Calculated properties

[r²SCAN+rVV10] α-cristobalite SiO2(101) with 4.9 single silanols per nm², reaction O-Ru(EtCp)* + H2O + H2O → O-Ru(OH)* + EtCpH + H2O (co-reactant's ligand exchange; following O-H* + Ru(EtCp)(dmpd) → O-Ru(EtCp)* + Hdmpd; the grafted Ru is bonded to one O and one OH of the surface; dmpd = 2,4-dimethylpentadienyl), 1.63 nm² cell (remark: not checked against measurements): E_coads of both molecules before reaction, negative = bound = -1.70 eV
[rev-vdW-DF2//r²SCAN+rVV10] Si(100)-(2×1), with one OH and one H on each dimer, and every OH on the same side of the row, etch step (*Si)2(*SiH)Si(OH) + HF(g) + HF(g) → (*Si)(*SiH)SiF(OH) + *SiH + HF(g) (HF breaking the Si-Si back bond, with a second HF as the proton's relay), 1.18 nm² cell (remark: not checked against measurements): total adsorption energy of both molecules before reaction, negative if bound = -1.41 eV, reaction energy from the separated reactants to the separated products = -0.86 eV, reaction energy to the adsorbed products, referenced to the separated reactants, excluding desorption = -1.11 eV, E_des of the gaseous product = 0.25 eV